Calculated properties

OH-covered bixbyite-type Y2O3(111) with 3.1 nm⁻² bridge-bonded OH, after one-for-one Cl-for-OH exchange of 1.0 OH nm⁻² (surface area of 1.94 nm² per cell) was studied in HSE06//r²SCAN+rVV10, where its valence band maximum of the slab's upper half relative to vacuum equals -6.48 eV and its LUMO energy of the top half of the slab with respect to the vacuum level equals -1.39 eV.
amorphous HfO2 with 0.8 HCl nm⁻² adsorbed on the clean surface (surface area of 1.20 nm² per cell) was studied in r²SCAN+rVV10 (remark: one patch of a glass that a learned potential made), where its valence band maximum of the slab's upper half relative to vacuum equals -7.13 eV and its LUMO energy of the top half of the slab with respect to the vacuum level equals -2.76 eV.
hydroxylated anatase TiO2(001), with 4.7 terminal OH per nm², after replacing 1.6 OH per nm² by Br (surface area of 1.28 nm² per cell) was studied in HSE06//r²SCAN+rVV10 (remark: a rebuilt layer, which a real surface needn't reach), where its valence band maximum of the slab's upper half relative to vacuum equals -7.70 eV and its LUMO energy of the top half of the slab with respect to the vacuum level equals -5.01 eV.
Within r²SCAN+rVV10, initially bare amorphous Al2O3, after replacing 5.4 O per nm² by 2 Cl each (1.11 nm² cell) (remark: a rebuilt layer, which a real surface needn't reach; one patch of a glass that a learned potential made) is found to have a valence band maximum of the slab's upper half relative to vacuum of -8.19 eV and a LUMO energy of the top half of the slab with respect to the vacuum level of -3.99 eV.
Within r²SCAN+rVV10, structurally rearranged fluorine-bearing amorphous SiO2 that has adsorbed 0.7 HF molecules per square nanometer (surface area of 1.45 nm² per cell) (remark: a rebuilt layer, which a real surface needn't reach; one patch of a glass that a learned potential made) is found to have a valence band maximum of the slab's upper half relative to vacuum of -8.92 eV and a LUMO energy of the top half of the slab with respect to the vacuum level of -2.22 eV.
AlN(10-10), with one NH2 on each top Al and one H on each top N, after replacing 4.3 NH2 per nm² by F (surface area of 0.93 nm² per cell) was studied in r²SCAN+rVV10, where its valence band maximum of the slab's upper half relative to vacuum equals -6.40 eV and its LUMO energy of the top half of the slab with respect to the vacuum level equals -2.01 eV.
Within HSE06//r²SCAN+rVV10, a restructured β-Ga2O3(010) surface, fluorinated with terminal and bridge-bonded F, onto which 1.5 HF per nm² have been adsorbed (surface area of 1.37 nm² per cell) (remark: a rebuilt layer, which a real surface needn't reach) is found to have a valence band maximum of the slab's upper half relative to vacuum of -10.16 eV and a LUMO energy of the top half of the slab with respect to the vacuum level of -5.55 eV.
Within HSE06//r²SCAN+rVV10, H/ZnO(10-10) (wurtzite, 17.9 H nm⁻² on the clean surface) (surface area of 1.34 nm² per cell) (remark: a rebuilt layer, which a real surface needn't reach) is found to have a valence band maximum of the slab's upper half relative to vacuum of -6.99 eV and a LUMO energy of the top half of the slab with respect to the vacuum level of -3.28 eV.
Within r²SCAN+rVV10, a rearranged form of amorphous Si3N4 with NH2 and NH, after adsorbing 3.4 HCl per nm² (1.16 nm² cell) (remark: a rebuilt layer, which a real surface needn't reach; one patch of a glass that a learned potential made) is found to have a valence band maximum of the slab's upper half relative to vacuum of -5.80 eV and a LUMO energy of the top half of the slab with respect to the vacuum level of -1.37 eV.
fluorinated MgO(111), with 13.1 bridging F per nm² (surface area of 0.92 nm² per cell) was studied in r²SCAN+rVV10, where its valence band maximum of the slab's upper half relative to vacuum equals -8.13 eV and its LUMO energy of the top half of the slab with respect to the vacuum level equals -1.89 eV.
GaN(0001) with 1.0 × 10¹⁴ HCl/cm² adsorbed on an initial termination of 75% Ga–OH and 25% Ga–H2O (surface area of 1.05 nm² per cell) was studied in r²SCAN+rVV10 (remark: the polar slab has an unscreened field; the starting surface has a lower form), where its valence band maximum of the slab's upper half relative to vacuum equals -6.93 eV and its LUMO energy of the top half of the slab with respect to the vacuum level equals -3.43 eV.
Within r²SCAN+rVV10, hydroxylated rutile SnO2(110), with 4.7 terminal OH and 4.7 bridging OH per nm², after adsorbing 1.6 HF per nm² (1.29 nm² cell) (remark: sensitive to the slab's thickness) is found to have a valence band maximum of the slab's upper half relative to vacuum of -7.40 eV and a LUMO energy of the top half of the slab with respect to the vacuum level of -5.12 eV.